Within RPBE, grain-boundary Al in fcc Cu (Σ27 symmetric tilt, (115) plane, [1-10] axis) (solute coverage of one atom per 1.00 nm²) (remark: only its sign in r2SCAN was checked against measurements) is found to have a Rice-Wang embrittlement energy per solute atom, signed negative for embrittlers and positive for cohesion enhancers, solute at its lowest-energy site on either fracture surface of -0.02 eV. Within r2SCAN, S at the bcc Mo Σ9 (221)[1-10] symmetric tilt GB (solute coverage of one atom per 0.89 nm²) (remark: only its sign was checked against measurements) is found to have a change in ideal work of separation per segregant atom, Rice-Wang thermodynamic model, segregant remaining at its as-fractured site (negative if embrittling) of -1.83 eV and a change in work of separation per area, solute retained at the site exposed by cleavage of -0.33 J/m^2. Within r2SCAN, Si at the Σ5 (001) twist GB in fcc Ir (solute coverage of one atom per 0.74 nm²) (remark: only its sign was checked against measurements) is found to have a Rice-Wang embrittlement energy per solute atom, signed negative for embrittlers and positive for cohesion enhancers, solute at its lowest-energy site on either fracture surface of -1.26 eV and a Δ(2γ_int), solute at its most stable site on either fracture surface of -0.27 J/m^2. Within r2SCAN, the hcp Ru Σ13 (31-40)[0001] symmetric tilt grain boundary containing Mo (solute coverage of one atom per 0.83 nm²) (remark: only its sign was checked against measurements; the host has moments that may be an artifact) is found to have a Rice-Wang embrittlement energy per solute atom, signed negative for embrittlers and positive for cohesion enhancers, solute at its lowest-energy site on either fracture surface of 0.05 eV and a Δ(2γ_int), solute at its most stable site on either fracture surface of 0.01 J/m^2.